Calculated properties

Task: estimate the MS-PBEl result for InGa2P2Sb [No. 8] (remark: doubtful: it includes the strain energy of another functional's geometry).
Answer: ΔH_mix relative to Ga3P2Sb (Cm) and In3P2Sb (Cm) 17.79 meV per atom

Task: estimate the MS-PBEl result for In3Ga3P4Sb2 [No. 8] (remark: doubtful: it includes the strain energy of another functional's geometry).
Answer: ΔH_mix relative to Ga3P2Sb (Cm) and In3P2Sb (Cm) 8.465 meV per atom